DFT results

compound	symmetry	case	method	remark	substitution energy [eV]
GaAl5Sb6	R3, #146	cadmium substitutional on gallium, 1 in 4	optB88-vdW	doubtful: it includes the strain energy of another functional's geometry	0.63
Cu4In	C2/c, #15	magnesium substitutional on indium, 1 in 6	HSE06	doubtful: it includes the strain energy of another functional's geometry	-0.03
Y2PTe	R3m, #160	zirconium substitutional on yttrium (3-fold site), 1 in 14	vdW-DF3-opt1	doubtful: it includes the strain energy of another functional's geometry	0.88
YIrAl4Si2	P4/mmm	Pd substituting for Ir, 1 in 4	MS-PBEl	doubtful: it includes the strain energy of another functional's geometry	0.68
In4N2PAs	P1, #1	sulfur substitutional on nitrogen (site 1 of 2), 1 in 8	MACE-MPA-0 (machine-learned potential)	-	-1.73
Ba2Sn3S8	C2/m, #12	arsenic substitutional on sulfur (site 2 of 3), 1 in 16	PBEsol+D3	doubtful: it includes the strain energy of another functional's geometry	2.09
Nb2VW	P4/mmm, #123	zirconium substitutional on vanadium, 1 in 8	MACE-MPA-0 (machine-learned potential)	not the ground state	0.60
HfSn2Se6	R-3, #148	antimony substitutional on selenium, 1 in 24	PET-OMat-S+D3(BJ) (machine-learned potential)	-	1.18